When tetragonal TmBi2O4Br (space group P4/mmm) (+1.5% biaxial strain in the (001) plane) is calculated with DFT-LDA, the density of states within about 0.2 eV of the Fermi energy is 0.927 states/eV per atom, the near-EF spin polarization is -100 % and the maximum atom-resolved spin moment is 1.809 μB. We ran HSE06 hybrid DFT on Pd8Si3Ge (space group I4mm) and found that its formation energy is -0.76 eV atom⁻¹. We ran r2SCAN meta-GGA on La2GeMoO8 (space group I-4) (+2.4% biaxial strain in the (001) plane) and found that its atomic volume is 14.0 Å^3/atom. When Li2GeO3 (space group Cc) is calculated with MACE-MPA-0+D3(BJ) (machine-learned potential) (remark: without LO-TO splitting), the maximum zone-center phonon frequency (no LO-TO splitting) is 743 cm^-1.